tetragonal Zn₄CdSe₅ in I4̄m2, (100) surface, thickness t = 4.1 Å by DFT-LDA → ionization energy 5.89 eV
rhombohedral ZnCdMg₂O₄ in R3̄m, (112̄0) surface, thickness t = 7.7 Å by GGA-PBEsol → ionization energy 4.68 eV
LaCuOSe in P4/nmm, (100) surface, 8.0 Å film by HSE03 → ionization energy 4.13 eV
Ga₂Al₂Te₂SeS, 2D form by revPBE+D3 (remark: doubtful) → ionization energy 4.67 eV